Simulation summary

According to PBEsol, hexagonal Tm6CoBi2 [P-62m] has a G-modulus of 36 GPa and an E of 92 GPa.
According to r2SCAN+rVV10 with independent particles and HSE06's gap, at long wavelengths, orthorhombic Rb2NaNbS4 [Fddd] has a long-wavelength birefringence in the independent-particle approximation of 0.027 and an independent-particle refractive index in the long-wavelength limit of 2.00.